First-principles data

According to r²SCAN+rVV10 on r²SCAN geometries, (100) cleavage through a layer of interstitial H in Ga2O3 (space group C2/m) (β-gallia type, setting with b < c < a and β = 104°, 1 H per 1×1 surface cell (5.64 per nm²), no net charge, cut where adjacent planes are 1.83 Å apart, O outermost on both sides) (remark: not checked against measurements) has a change in unrelaxed cleavage energy per H atom with respect to the pristine crystal of -0.70 eV, a σ_max of the rigid traction–separation curve (estimated at the r²SCAN peak position) of 10.5 GPa and a relative shift of the maximum traction from the pure-crystal value, estimated at the opening of maximum traction in r2SCAN of -40.3 %.
At the PBEsol on rescaled r²SCAN geometries level, (100) cleavage through a layer of interstitial H in TiN (space group Fm-3m) (2.79 H/nm² (1 per 4 in-plane primitive cells), charge-neutral cell, cleaved between planes 2.12 Å apart, Ti and N in the outermost layer of both faces) (remark: not checked against measurements) shows a change in unrelaxed cleavage energy per H atom with respect to the pristine crystal of -0.85 eV, a σ_max of the rigid traction–separation curve (estimated at the r²SCAN peak position) of 29.4 GPa and a relative shift of the maximum traction from the pure-crystal value, estimated at the opening of maximum traction in r2SCAN of -12.3 %.